Calculated properties

Pb₃HfTi₂O₉ [Cmmm], under 2 GPa / HSEsol / theoretical VBM–CBM gap: 3.22 eV
V₄AlSe₈ [F4̄3m] / DFT (r2SCAN) (remark: doubtful: it includes the strain energy of another functional's geometry) / formation energy per atom: -0.97 eV per atom
Lu₂GaScSe₆ [P6̄m2] / DFT (LDA) / lowest Γ-point phonon frequency excluding acoustic modes (imaginary reported as negative): -126.4 cm-1
Ta₂MoZn [Fm3̄m] / DFT (LDA) / atomic volume: 15.7 Å^3/atom
Hg₃S₂Te [P3m1], cell parameters taken from Cd₃S₂Te / DFT-PBEsol / theoretical VBM–CBM gap: 0.00 eV
ordered Ta₀.₂Nb₀.₈P [P6̄m2], (0001) plane strained biaxially by +2% / DFT-PBE / atomic volume: 16.4 Å^3/atom
Au₂NiF₅ [Cmcm] / DFT (r2SCAN) / largest local magnetic moment (spin contribution): 1.760 μ_B
BaTiO3 [C2221] / WC / average electron effective mass: 0.80 m_0; vs observed: BaTiO3 (phase not stated): electron mass = 10 m_e (smallest effective mass, slightly oxygen-deficient)